When the (100) surface of GaAl3BAs5 (Imm2) (7.7 Å film) is calculated with LDA, the ionization energy is 5.05 eV.
When a (110)-cut slab of lithium chloride (~12 Å thick) is calculated with PBEsol+D3(BJ), the ionization energy is 5.70 eV.
We ran r2SCAN on the (100) surface of ScZrTaO6 (P42nm) (4.8 Å film) and found that its ionization energy is 8.01 eV.
When the (100) surface of ZnAlNO (Pca21) (8.2 Å film) is calculated with PBEsol, the ionization energy is 5.67 eV.
We ran r2SCAN on a (100)-oriented surface of tetragonal KAgSe (P4/nmm, No. 129) (film 17.8 angstroms in thickness) and found that its ionization energy is 3.68 eV.
When a 2D form of triclinic CuS₂C₂O₆F₆ (P-1, No. 2) (2 monolayers) is calculated with HISS, the ionization energy is 9.40 eV.
We ran BEEF-vdW on the (110) surface of In3Se2S2 (C2/m) (14.8 Å film) and found that its ionization energy is 5.62 eV.
When a (100) film of BaTiNiAs2 (about 12 Å thick, with Hf for the outermost Ti) is calculated with HSE06 (remark: doubtful), the ionization energy is 4.01 eV.
We ran HISS on a 2D form of monoclinic ordered InTe₀.₅Se₀.₅ (Cm, No. 8) (1-layer) (remark: doubtful) and found that its ionization energy is 5.90 eV.
When a (100)-oriented surface of monoclinic ordered RbCl₀.₈I₀.₂ (C2/m, No. 12) (film 6.8 angstroms in thickness) is calculated with LAK, the ionization energy is 5.32 eV.
We ran r²SCAN+D3(BJ)+SOC on a (110)-oriented surface of monoclinic MgY₂Te₄ (C2/m, No. 12) (film 12.2 angstroms in thickness) and found that its ionization energy is 5.35 eV.
We ran r2SCAN on the (11-20) surface of TlCdAsBr6 (P312) (6.9 Å film) and found that its ionization energy is 7.01 eV.